DFT results

[HSE06] tetragonal ZnSnP₂(110)/cubic ZnS(110) heterojunction (remark: not checked against measurements): valence band lineup (ZnSnP₂ measured from ZnS) = 1.24 eV, conduction band lineup (ZnSnP₂ measured from ZnS) = -0.44 eV
[r²SCAN+rVV10 with HSE06 band edges] tetragonal CuInS₂(101)/trigonal ZrSe₂(0001) heterojunction: valence band lineup (CuInS₂ measured from ZrSe₂) = -0.10 eV, conduction band lineup (CuInS₂ measured from ZrSe₂) = 0.25 eV